C3O9Pr2 (I213) by r2SCAN -> mean Bader charge (Pr) 2.36 e, mean Bader charge (C) 2.38 e, mean Bader charge (O) -1.32 e
Al12HfMg16 (R3m) by r2SCAN -> mean Bader charge (Mg) 1.37 e, mean Bader charge (Hf) 0.41 e, mean Bader charge (Al) -1.86 e
Bi3NaO10P2 (P1) by r2SCAN -> mean Bader charge (Na) 0.89 e, mean Bader charge (Bi) 2.05 e, mean Bader charge (P) 3.86 e, mean Bader charge (O) -1.48 e
Au2Ca3Mg (Immm) by r2SCAN -> mean Bader charge (Ca) 1.32 e, mean Bader charge (Mg) 0.48 e, mean Bader charge (Au) -2.22 e
VNi5Al4 (P4/mmm) by r2SCAN -> mean Bader charge (V) 1.00 e, mean Bader charge (Ni) -1.70 e, mean Bader charge (Al) 1.88 e
BNi6Y2 (Fm-3m) by r2SCAN -> mean Bader charge (Y) 1.60 e, mean Bader charge (Ni) -0.45 e, mean Bader charge (B) -0.48 e
CdF8GeNa2 (Cmmm) by r2SCAN -> mean Bader charge (Na) 0.91 e, mean Bader charge (Cd) 1.50 e, mean Bader charge (Ge) 2.80 e, mean Bader charge (F) -0.77 e
Cu4Ge2Y3 (P-62m) by r2SCAN -> mean Bader charge (Y) 1.64 e, mean Bader charge (Cu) -0.48 e, mean Bader charge (Ge) -1.50 e
AlGa2RhSc3Sn2 (Amm2) by r2SCAN -> mean Bader charge (Sc) 1.50 e, mean Bader charge (Rh) -2.15 e, mean Bader charge (Ga) -0.19 e, mean Bader charge (Al) 1.37 e, mean Bader charge (Sn) -1.67 e
Br2S2Zr (P-1) by r2SCAN+rVV10 -> mean Bader charge (Zr) 2.12 e, mean Bader charge (S) -0.46 e, mean Bader charge (Br) -0.60 e
N8Ti7Zr (Fm-3m) by r2SCAN -> mean Bader charge (Zr) 2.06 e, mean Bader charge (Ti) 1.82 e, mean Bader charge (N) -1.85 e
La4LiO8Rh (Cmmm) by r2SCAN -> mean Bader charge (Li) 0.91 e, mean Bader charge (La) 2.11 e, mean Bader charge (Rh) 1.09 e, mean Bader charge (O) -1.30 e
AsGeK (P63mc) by r2SCAN+rVV10 -> mean Bader charge (K) 0.74 e, mean Bader charge (Ge) 0.03 e, mean Bader charge (As) -0.77 e
GaMg3N (Pm-3m) by r2SCAN -> mean Bader charge (Mg) 1.62 e, mean Bader charge (Ga) -2.31 e, mean Bader charge (N) -2.57 e
CaCl6GePb (P42nm) by r2SCAN+rVV10 -> mean Bader charge (Ca) 1.60 e, mean Bader charge (Pb) 1.36 e, mean Bader charge (Ge) 1.23 e, mean Bader charge (Cl) -0.70 e
La2NiSn6 (Amm2) by r2SCAN -> mean Bader charge (La) 1.42 e, mean Bader charge (Ni) -0.61 e, mean Bader charge (Sn) -0.37 e
B82-Zr2Al (P63/mmc) by r2SCAN -> mean Bader charge (Zr) 0.65 e, mean Bader charge (Al) -1.30 e
chalcophanite (ZnMn3O7·3H2O) by r2SCAN+U+rVV10 -> mean Bader charge (Zn) 1.45 e, mean Bader charge (Mn) 1.99 e, mean Bader charge (O) -1.12 e, mean Bader charge (H) 0.63 e
AsCCr2 (R-3m) by r2SCAN -> mean Bader charge (Cr) 1.18 e, mean Bader charge (C) -1.57 e, mean Bader charge (As) -0.79 e
Pd4Pt7In (P-1) by r2SCAN -> mean Bader charge (Pd) 0.08 e, mean Bader charge (Pt) -0.20 e, mean Bader charge (In) 1.12 e
zinc-blende cuprous chloride (F-43m) by r2SCAN -> mean Bader charge (Cu) 0.65 e, mean Bader charge (Cl) -0.65 e
CeMg5Ru2 (P42/ncm) by r2SCAN -> mean Bader charge (Ce) 0.81 e, mean Bader charge (Mg) 1.33 e, mean Bader charge (Ru) -3.73 e
CPdZr2 (Cmcm) by r2SCAN -> mean Bader charge (Zr) 1.69 e, mean Bader charge (Pd) -1.22 e, mean Bader charge (C) -2.17 e
Tl4I3F (Immm) by r2SCAN+rVV10 -> mean Bader charge (Tl) 0.64 e, mean Bader charge (I) -0.59 e, mean Bader charge (F) -0.80 e